DFT results

[LDA+U] strontium rhenium cadmium oxide Sr2ReCdO6 (Fm-3m): maximum site-projected spin moment = 0.391 μB
[TM] cobalt manganese niobium oxide CoMn2NbO6 (P1): maximum site-projected spin moment = 4.032 μB